DFT results

PBE gives LaLuO3 (P3m1) (-1.6% biaxial strain in the (0001) plane) a lowest zone-center optical phonon frequency (negative if imaginary) of 94.20 1/cm.
PBE predicts that ZrCr6Si6 (P6/mmm) has a lattice constant a of 4.930 Å and a unit cell dimension c of 8.062 Å.